First-principles data

r²SCAN run on melilite-type Na2LiBe2F7 finished: average partial charge on sodium by Bader partitioning = 0.92 e, average partial charge on lithium by Bader partitioning = 0.91 e, average partial charge on beryllium by Bader partitioning = 1.78 e, average partial charge on fluorine by Bader partitioning = -0.90 e
r²SCAN run on MgPtZn in #187 finished: principal component of the electric field gradient at the magnesium site = 0.02 ×10²¹ V/m², principal component of the electric field gradient at the zinc site = 9.74 ×10²¹ V/m², EFG asymmetry parameter η at the Zn site = 0.00, absolute value of eQV_zz/h at the zinc nucleus = 28.7 MHz, max. NQR freq. (Zn) = 8.62 MHz
r²SCAN run on Sr5Cu2Ga in I4/mcm finished: E_form = -0.13 eV/atom
r²SCAN+rVV10 shifted to the HSE06 gap run on C16H11ClN2O4 in #2 finished: E_onset (direct absorption, α = 1/μm) = 3.18 eV, computed onset–gap separation (E_onset − E_gap) = 0.09 eV, E_onset (direct absorption, α = 10/μm) = 3.87 eV, direct contribution to the absorption coefficient at 589 nm = 0.00 per μm, ideal solar cell efficiency for a 0.5 μm thick absorber with direct absorption only = 2.8 %
r²SCAN+rVV10 run on GdHBr2 in #194 finished: VB1–VB2 splitting in the spin channel of the VBM = 0.22 eV
r²SCAN+U run on Y2TiVO6 in #14 finished: principal component of the electric field gradient at the vanadium site = -0.60 ×10²¹ V/m², EFG asymmetry parameter η at the V site = 0.35, absolute value of eQV_zz/h at the vanadium nucleus = 0.760 MHz, max. NQR freq. (V) = 0.161 MHz
r²SCAN+U run on ZnInVO4 in #12 finished: E_form = -2.05 eV/atom
r²SCAN run on ordered Hf2Sn0.5Si0.5C in #187 finished: principal component of the electric field gradient at the tin site = -29.0 ×10²¹ V/m², EFG asymmetry parameter η at the Sn site = 0.00, principal component of the electric field gradient at the silicon site = -7.78 ×10²¹ V/m², EFG asymmetry parameter η at the Si site = 0.00, principal component of the electric field gradient at the carbon site = 0.20 ×10²¹ V/m², EFG asymmetry parameter η at the C site = 0.00
r²SCAN+U run on CuNiPtO4 in Imma finished: total magnetic moment per atom = 0.14 μB/atom
r²SCAN+rVV10 run on CsTaH2Cl8 in #2 finished: effective mass of holes at 6° to the b-axis = 3.1 m₀, hole effective mass at 11° from the a* axis = 7.8 m₀, hole effective mass mh* at 11° from [001] = 12 m₀
r²SCAN run on Sc8GaS4 in #87 finished: scandium 3d occupation number per atom = 1.9, occupied Sc 3d band center relative to the Fermi level = -1.95 eV, gallium 4s occupation number per atom = 1.3, occupied Ga 4s band center relative to the Fermi level = -6.23 eV, gallium 4p occupation number per atom = 2.7, occupied Ga 4p band center relative to the Fermi level = -1.89 eV
r²SCAN run on NiPd2Pt in #123 finished: imaginary part of the dielectric constant due to interband transitions at 0.5 eV = 97, imaginary part of the dielectric constant due to interband transitions at 0.75 eV = 53, imaginary part of the dielectric constant due to interband transitions at 1 eV = 42, imaginary part of the dielectric constant due to interband transitions at 1.25 eV = 36, imaginary part of the dielectric constant due to interband transitions at 1.5 eV = 32, imaginary part of the dielectric constant due to interband transitions at 2 eV = 20
r²SCAN run on Na2NpTaN4 in #10 finished: total magnetic moment per atom = 0.00 μB/atom
r²SCAN+rVV10 run on KSnAsS5 in #55 finished: electron effective mass = 2.00 m₀
r²SCAN+rVV10 run on RbPb2BiCl8 in #10 finished: effective electron mass m*e (∥ [101]) = 0.25 m₀, conduction-band effective mass along b = 3.6 m₀, effective electron mass m*e (∥ [10−1]) = 6.2 m₀
r²SCAN+rVV10 run on RbKCeBr6 in #163 finished: occupied Ce 4f band center relative to the valence band maximum = -0.63 eV, bromine 4p occupation number per atom = 5.4, occupied Br 4p band center relative to the valence band maximum = -0.94 eV
r²SCAN run on La2Ag2In3 in #12 finished: imaginary part of the dielectric constant due to interband transitions at 0.5 eV = 66, imaginary part of the dielectric constant due to interband transitions at 0.75 eV = 49, imaginary part of the dielectric constant due to interband transitions at 1 eV = 37, imaginary part of the dielectric constant due to interband transitions at 1.25 eV = 31, imaginary part of the dielectric constant due to interband transitions at 1.5 eV = 24, imaginary part of the dielectric constant due to interband transitions at 2 eV = 20
r²SCAN+rVV10 run on CsBaVTe4 in #11 finished: E_above_hull = 65 meV/atom, cohesive energy (E_coh) = 3.65 eV/atom, D_calc = 5.06 g/cm^3, energy of formation including the spin-orbit interaction = -1.084 eV/atom
r²SCAN run on NaGdP2S6 in #2 finished: E_form = -1.08 eV/atom
r²SCAN run on LaCu2Al10 in Fmmm finished: elastic tensor component C11 = 163 GPa, elastic tensor component C12 = 53.8 GPa, elastic tensor component C13 = 62.1 GPa, elastic tensor component C22 = 177 GPa, elastic tensor component C23 = 73.7 GPa, elastic tensor component C33 = 102 GPa
r²SCAN run on SrMgCu2Si2 in #164 finished: copper 3d occupation number per atom = 9.7, occupied Cu 3d band center relative to the Fermi level = -3.62 eV, silicon 3p occupation number per atom = 3.8, occupied Si 3p band center relative to the Fermi level = -2.75 eV
r²SCAN+rVV10 run on HgAsP in #2 finished: bare intraband plasma frequency ħω_p = 4.42 eV, minimum unscreened plasma energy over polarizations = 3.55 eV, lowest plasmon frequency = 15.37 eV, solar absorptivity of the opaque material = 51 %, fraction of daylight transmitted by a 10-nm-thick film = 30 %, hyperbolic bandwidth = 0.00 eV
r²SCAN+rVV10 run on Li2SnGeSe4 in Cm, 119Sn Mössbauer spectrum finished: δIS (Sn, rel. to CaSnO3 or SnO2) = 3.63 mm/s, tin quadrupole splitting Δ = 0.79 mm/s, principal component of the electric field gradient at the tin site = -9.27 ×10²¹ V/m², EFG asymmetry parameter η at the Sn site = 0.36
r²SCAN run on Y3Ag4Ge4 in Immm finished: real permittivity ε′ at 633 nm = 8.3, imaginary part of the dielectric function at 633 nm = 18